Calculated properties

| Compound | Symmetry | Functional | Volume per atom [Å³ per atom] |
|---|---|---|---|
| triclinic potassium tetrachlorochromate(II) | P1̄ | r²SCAN+rVV10 | 28.3 |